First-principles data

At the r2SCAN meta-GGA level, Sr2Ca7Mg2 [C2/m] shows an unscreened plasma frequency of 2.56 eV, an rms band velocity at the Fermi level of 3.11 ×10⁵ m/s, a ρ·λ of 25.4 ×10⁻¹⁶ Ω m², a lowest plasma frequency ωp of 2.18 eV, a maximum Drude plasma frequency of 2.83 eV and a ρ0λ along the best axis of 21.6 ×10⁻¹⁶ Ω m².
At the r2SCAN meta-GGA level, MgRuZn4 [Immm] shows an unscreened plasma frequency of 4.23 eV, an rms band velocity at the Fermi level of 5.40 ×10⁵ m/s, a ρ·λ of 15.5 ×10⁻¹⁶ Ω m², a lowest plasma frequency ωp of 3.02 eV, a maximum Drude plasma frequency of 4.89 eV and a ρ0λ along the best axis of 11.9 ×10⁻¹⁶ Ω m².
According to r2SCAN meta-GGA, GdMnGe [Pnma] has an unscreened plasma frequency of 0.98 eV, an rms band velocity at the Fermi level of 1.21 ×10⁵ m/s, a ρ·λ of 69.8 ×10⁻¹⁶ Ω m², a lowest plasma frequency ωp of 0.51 eV, a maximum Drude plasma frequency of 1.25 eV and a ρ0λ along the best axis of 48.0 ×10⁻¹⁶ Ω m².
At the r2SCAN meta-GGA level, CrPd8Au2 [C2/m] shows an unscreened plasma frequency of 4.03 eV, an rms band velocity at the Fermi level of 2.92 ×10⁵ m/s, a ρ·λ of 12.0 ×10⁻¹⁶ Ω m², a lowest plasma frequency ωp of 3.90 eV, a maximum Drude plasma frequency of 4.12 eV and a ρ0λ along the best axis of 10.7 ×10⁻¹⁶ Ω m².
At the r2SCAN meta-GGA level, Ca2Zn15In2 [R-3m] shows an unscreened plasma frequency of 4.54 eV, an rms band velocity at the Fermi level of 7.47 ×10⁵ m/s, a ρ·λ of 19.1 ×10⁻¹⁶ Ω m², a lowest plasma frequency ωp of 4.33 eV, a maximum Drude plasma frequency of 4.64 eV and a ρ0λ along the best axis of 18.2 ×10⁻¹⁶ Ω m².
According to r2SCAN meta-GGA, Hf2 Nb2 Ru1 [I4/mmm, tetragonal] has an unscreened plasma frequency of 4.81 eV, an rms band velocity at the Fermi level of 4.07 ×10⁵ m/s, a ρ·λ of 9.32 ×10⁻¹⁶ Ω m², a lowest plasma frequency ωp of 2.58 eV, a maximum Drude plasma frequency of 5.60 eV and a ρ0λ along the best axis of 7.03 ×10⁻¹⁶ Ω m².
At the r2SCAN+rVV10 level, Ag2SbSeS2 [Cmc21] shows an unscreened plasma frequency of 1.32 eV, an rms band velocity at the Fermi level of 2.00 ×10⁵ m/s, a ρ·λ of 62.3 ×10⁻¹⁶ Ω m², a lowest plasma frequency ωp of 0.39 eV, a maximum Drude plasma frequency of 2.13 eV and a ρ0λ along the best axis of 25.5 ×10⁻¹⁶ Ω m².
According to r2SCAN meta-GGA, In3 La3 Rh1 Si2 [P6̄2m, hexagonal] has an unscreened plasma frequency of 2.34 eV, an rms band velocity at the Fermi level of 4.30 ×10⁵ m/s, a ρ·λ of 39.5 ×10⁻¹⁶ Ω m², a lowest plasma frequency ωp of 2.02 eV, a maximum Drude plasma frequency of 2.88 eV and a ρ0λ along the best axis of 23.7 ×10⁻¹⁶ Ω m².
At the r2SCAN meta-GGA level, Ba5 Cu2 [C2/c, monoclinic] shows an unscreened plasma frequency of 1.52 eV, an rms band velocity at the Fermi level of 2.03 ×10⁵ m/s, a ρ·λ of 46.7 ×10⁻¹⁶ Ω m², a lowest plasma frequency ωp of 1.42 eV, a maximum Drude plasma frequency of 1.65 eV and a ρ0λ along the best axis of 40.3 ×10⁻¹⁶ Ω m².
According to r2SCAN meta-GGA, CeEu2Si4 [Immm] has an unscreened plasma frequency of 2.22 eV, an rms band velocity at the Fermi level of 2.59 ×10⁵ m/s, a ρ·λ of 28.4 ×10⁻¹⁶ Ω m², a lowest plasma frequency ωp of 1.59 eV, a maximum Drude plasma frequency of 2.96 eV and a ρ0λ along the best axis of 16.8 ×10⁻¹⁶ Ω m².
According to r2SCAN meta-GGA, Ag2Au9In [P4/mmm] has an unscreened plasma frequency of 7.59 eV, an rms band velocity at the Fermi level of 11.7 ×10⁵ m/s, a ρ·λ of 10.2 ×10⁻¹⁶ Ω m², a lowest plasma frequency ωp of 7.58 eV, a maximum Drude plasma frequency of 7.60 eV and a ρ0λ along the best axis of 10.1 ×10⁻¹⁶ Ω m².
According to r2SCAN meta-GGA, HfRhAl [P-62m] has an unscreened plasma frequency of 3.45 eV, an rms band velocity at the Fermi level of 3.77 ×10⁵ m/s, a ρ·λ of 17.8 ×10⁻¹⁶ Ω m², a lowest plasma frequency ωp of 2.55 eV, a maximum Drude plasma frequency of 4.76 eV and a ρ0λ along the best axis of 10.4 ×10⁻¹⁶ Ω m².
At the r2SCAN meta-GGA level, Gd3 O10 Os2 [P1̄, triclinic] shows an unscreened plasma frequency of 0.51 eV, an rms band velocity at the Fermi level of 0.81 ×10⁵ m/s, a ρ·λ of 164 ×10⁻¹⁶ Ω m², a lowest plasma frequency ωp of 0.38 eV, a maximum Drude plasma frequency of 0.69 eV and a ρ0λ along the best axis of 97.6 ×10⁻¹⁶ Ω m².
According to r2SCAN meta-GGA, Ni4 Y1 Zn1 [Cmmm, orthorhombic] has an unscreened plasma frequency of 4.50 eV, an rms band velocity at the Fermi level of 3.99 ×10⁵ m/s, a ρ·λ of 10.4 ×10⁻¹⁶ Ω m², a lowest plasma frequency ωp of 4.41 eV, a maximum Drude plasma frequency of 4.66 eV and a ρ0λ along the best axis of 9.26 ×10⁻¹⁶ Ω m².
According to r2SCAN meta-GGA, Co1 La1 Y2 [Cmcm, orthorhombic] has an unscreened plasma frequency of 2.08 eV, an rms band velocity at the Fermi level of 2.10 ×10⁵ m/s, a ρ·λ of 26.0 ×10⁻¹⁶ Ω m², a lowest plasma frequency ωp of 1.75 eV, a maximum Drude plasma frequency of 2.33 eV and a ρ0λ along the best axis of 21.4 ×10⁻¹⁶ Ω m².
At the r2SCAN meta-GGA level, Ru1 Si1 Zr1 [P6̄2m, hexagonal] shows an unscreened plasma frequency of 4.06 eV, an rms band velocity at the Fermi level of 4.92 ×10⁵ m/s, a ρ·λ of 15.4 ×10⁻¹⁶ Ω m², a lowest plasma frequency ωp of 2.12 eV, a maximum Drude plasma frequency of 6.36 eV and a ρ0λ along the best axis of 6.75 ×10⁻¹⁶ Ω m².